{"compound": "RbZr2(PO4)3", "space_group": "R-3c", "method": "DFT-r2SCAN", "conduction-band effective mass parallel to the ab plane [m₀]": 7.3, "m_e*[001] [m₀]": 4.1}
{"compound": "Nb2Te3O11", "space_group": "P21212", "method": "DFT-r2SCAN", "m_e*[100] [m₀]": 2.7, "m_e*[010] [m₀]": 19}
{"compound": "CaMn(SO4)2", "space_group": "P-3m1", "method": "r²SCAN+U", "conduction-band effective mass parallel to the ab plane [m₀]": 2.0, "m_e*[001] [m₀]": 1.6}
{"compound": "RbSiAsS4", "space_group": "P21/m", "method": "r²SCAN+rVV10", "m_e*[010] [m₀]": 0.28, "electron effective mass in a direction tilted 6 degrees from the a axis [m₀]": 0.79, "electron effective mass m_e* at 6° from the (001) normal [m₀]": 10}